DFT results

Within PBE+U, Co₃Li₄TeO₈ (space group R3̄m) is found to have a formation energy per atom of -1.8 eV per atom. In4Ga3AlN8 (space group Pm) (+2% biaxial strain in the (001) plane) was studied in PET-OMAD-S (machine-learned potential), where its average volume per atom equals 13 Å³ per atom. Ga₃CaSr₂Si₃H₃ (space group R3) was studied in DFT-PBE, where its electron effective mass equals 0.26 m₀. Ag₃Sb (space group Pm3̄m) was studied in DFT (LDA), where its formation energy per atom equals 0.0 eV per atom. Experiment gives Ag3Sb (phase not stated) a formation enthalpy of -23 kJ/mol (298 K). NiSi2 (space group Fm-3m) (-2% uniaxial strain along [110]) was studied in DFT-PBE, where its density of states within about 0.2 eV of the Fermi energy equals 0.294 states/eV per atom and its average Fermi velocity equals 6.417 10⁵ m/s. Within DFT-PBE, NbNi9Ga2 (space group P4/mmm) (+2% biaxial strain in the (001) plane) (remark: doubtful: the average over energy may be far from the value at the Fermi level itself, and can even change the other way) is found to have a density of states within about 0.4 eV of the Fermi energy of 0.550 states/eV per atom. Within DFT-PBE, Ti₂TaHfSi₄ (space group Pmmm) is found to have a formation energy per atom of -0.4 eV per atom. ordered Ta₁.₅Nb₀.₅C (space group P2₁/m) was studied in DFT (r2SCAN), where its mass density equals 13.13 g cm⁻³, its avg. NN distance rNN equals 2.190 Å, its lattice parameter a equals 5.399 Å, its unit cell dimension b equals 3.121 Å, its unit-cell edge length c equals 9.900 Å and its lattice angle β of the conventional cell equals 90.12 °.